Q: What does r²SCAN give for the (0001) surface of Co2GaGe2 (P-3m1) (4.7 Å film)?
A: The nearest-neighbor distance averaged over all atoms is 2.392 angstrom, the separation of the film's two opposite outermost atomic planes is 3.201 angstrom and the shortest nearest-neighbor distance is 2.374 angstrom.

Task: estimate the r²SCAN+SOC result for a zirconium atom occupying a tungsten lattice site in MgWRh₂ (P4/mmm) (sublattice concentration 1/8).
Answer: N(E) within ~0.4 eV of EF 0.540 states/eV per atom

Task: estimate the r²SCAN+D3(BJ)-ATM result for W substituting for Al in rhombohedral LaAlO3 (R-3c) (1 in 8).
Answer: net magnetic moment of the simulation cell (spin only) 3 μB

Task: estimate the PBEsol result for the (100) surface of Zr2TiGa2 (P4/mbm) (7.0 Å film).
Answer: specific surface energy 2.3 J/m²

Q: What does PBEsol give for a neutral magnesium vacancy in MgAuF₅ (P1̄) (supercell size: 28 atoms, reference: pure elements) (remark: doubtful)?
A: The defect formation energy is 11.8 eV.

Task: estimate the PBEsol result for a germanium atom occupying a tin lattice site in ScPt₉Sn₂ (P4/mmm) (sublattice concentration 1/4).
Answer: N(E) within ~0.4 eV of EF 0.452 states/eV per atom

Q: What does BEEF-vdW give for an arsenic atom occupying a nitrogen lattice site in Ti₃GeN₂ (P6₃/mmc) (sublattice concentration 1/16)?
A: The N(E) within ~0.4 eV of EF is 0.504 states/eV per atom.

Task: estimate the HSE06 result for the (112̄0) facet of W₂MoCrN₄ (P6̄m2) (5.6-Å-thick slab).
Answer: work function Φ 4.4 eV

Task: estimate the PET-OMat-S (machine-learned potential) result for YCuSe₂ (P3m1).
Answer: volume per atom 23 Å3/atom

Task: estimate the HSE06 result for the (101) surface of YMn2Ga4 (I4/mmm) (4.0 Å film).
Answer: N(E) within ~0.2 eV of EF 0.415 states/eV per atom, spin polarization near the Fermi level 10.03 % and largest atomic spin magnetic moment 4.430 μB

Q: What does HSE06 give for Sc₄AsP₂S (Cmmm)?
A: The computed VBM–CBM gap is 0.0 eV.

Q: What does HSE06+D3(BJ) give for SiSSe (C2/m)?
A: The computed max. energy gap near EF is 3.208 eV and the computed energy gap between occupied and unoccupied states is 3.208 eV.